First-principles data

r²SCAN run on Hf3SnB8O20 (P1) finished: theoretical band gap = 4.0 eV
HSE06 run on La3Mg3HfTaO12 (P1) finished: theoretical band gap = 5.8 eV
r²SCAN run on V4Mn5Al (P4/m) finished: theoretical band gap = 0.0 eV
HSE06+D3 run on SbAsSe3 (Pnma) finished: theoretical band gap = 0.9 eV
HSE06 run on AlF3 (R-3) finished: theoretical band gap = 9.7 eV; vs experiment: AlF3 (R-3c): band gap = 11.0 eV (approximate value)
r²SCANh run on DyZnAsO (R-3m) (remark: 4f levels left out) finished: theoretical band gap = 1.5 eV
r²SCAN run on Sc2Hf2GeSe8 (C2/m) finished: theoretical band gap = 0.9 eV
HSE06 run on TlGaF6 (R-3) finished: theoretical band gap = 5.0 eV
HSE06 run on MgGaGeN3 (P3m1) finished: theoretical band gap = 2.8 eV
HSE06 run on ZnAl2SnAs4 (I-4) finished: theoretical band gap = 1.5 eV
HSE06 run on Cs4Li3AlAs2Te2 (Pccm) finished: theoretical band gap = 2.3 eV
r²SCAN+rVV10 run on KPb5GaO12 (C2/m) finished: theoretical band gap = 0.9 eV